DFT results

tetragonal ScRh2Si2(100) slab in #139, film thickness 7.9 Å; DFT-LDA; theoretical band gap: 0.00 eV
tetragonal Ba2Zn2AsSbF2 in #99, Ga_Zn center, sublattice concentration 1/8; r²SCAN+SOC (remark: doubtful); substitution energy: 0.38 eV